Simulation summary

α-cristobalite SiO2(101) with a single-silanol density of 4.9 nm⁻², band of the twist of SiH2 bonded to two O (one mode per cell) at the reacting site after the step O-SiH2I* + H2O → O-SiH2(OH)* + HI (earlier: SiH2I2 binds at O-H and loses I as HI), cell area 1.6 nm² by r2SCAN+rVV10 (remark: not checked against measurements; the product may have lower forms) => IR intensity per cell from the dynamic dipole normal to the surface 2.4 km/mol